First-principles data

We ran DFT (PBEsol) on Li7Nb12N24 [#2] (cell parameters taken from Li7Nb12O24) and found that its mean nearest-neighbour distance is 1.893 angstrom and its mean first-shell distance at the N site is 2.079 angstrom.